DFT results

According to r2SCAN, trigonal V$_2$TiSiC$_4$ in P3m1, no. 156 (+0.75% [0001] uniaxial strain) has a lattice constant a of 3.171 Å, a lattice constant c of 10.61 Å, a density of 4.058 g/cm³, a mean distance to the nearest neighbour of 1.914 Å, a shortest distance from V to its first shell of neighbours of 1.854 Å and a longest distance from V to its first shell of neighbours of 2.045 Å.
According to PBEsol, monoclinic SiC$_3$O$_8$ in C2, no. 5 has an electron effective mass of 0.81 m_e.
At the r2SCAN+SOC level, RuAuZn2 in Fm-3m (on the lattice of RuCuZn2) shows a density of states within about 0.2 eV of the Fermi level of 0.322 states/eV per atom and a mean Fermi velocity of 6.307 10⁵ m/s.
According to PBEsol, hexagonal LaAg$_3$Zn$_2$ in P6/mmm, no. 191 has a resistivity at 300 K of 27.6 μΩ cm.
According to r2SCAN, MoO3 in P63 (-2.4% biaxial strain in the (10-10) plane) has a static dielectric constant of 18.0. As measured, unstrained MoO3 (Pnma) has a static permittivity of 35 (298 K).
According to HISS, orthorhombic YTeF in Cmcm, no. 63 has a volume of 24.8 Å³/atom.
According to optB88-vdW, orthorhombic Ba$_2$PbSrO$_4$ in Cmmm, no. 65 (remark: doubtful: the cell and its end members may not have kept one structure) has an energy of mixing from Ba3SrO4 and Pb3SrO4 in the Cmmm structure of -10.96 meV/atom.
At the PBEsol level, trigonal Mg$_2$Hg$_3$Zn$_3$Te$_8$ in P3m1, no. 156 shows an elastic constant C44 of 11.74 GPa, a Poisson's ratio (Hill average) of 0.343, a longitudinal speed of sound in a polycrystal of 3.189 km/s, a transverse speed of sound in a polycrystal of 1.561 km/s and an elastic Debye temperature of 164.9 K.
According to r2SCAN, Sb3Ga2As5 in R3m (remark: doubtful: it relaxed to a cell whose proportions differ from the given one's by over 8%) has a formation energy of -0.02 eV/atom.
According to HSEsol, MgCd2Zn2S5 in Imm2 (+0.5% biaxial strain in the (001) plane) has a volume of 22.0 Å³/atom.
According to PBEsol, tetragonal K$_2$GaH$_5$ in P4/mmm, no. 123 has a static dielectric constant of 15.2.
According to HSE06+D3(BJ), triclinic In$_2$Si$_4$O$_{11}$ in P$\bar{1}$, no. 2 has an electron effective mass of 0.60 m_e.